Task: estimate the Ziman's formula (on r2SCAN's electron-phonon coupling, with PBEsol's spin-orbit correction) result for Mg4RhPt in I422 (spin-orbit: if heavy).
Answer: rise of the phonon-limited resistivity with temperature at 300 K in r2SCAN, with any correction for spin-orbit coupling 0.367 % per K

Task: estimate the Ziman's formula (on r2SCAN's electron-phonon coupling, with PBEsol's spin-orbit correction) result for Ir4Zn3Al intermetallic in No. 229 (spin-orbit: if heavy).
Answer: rise of the phonon-limited resistivity with temperature at 300 K in r2SCAN, with any correction for spin-orbit coupling 0.352 % per K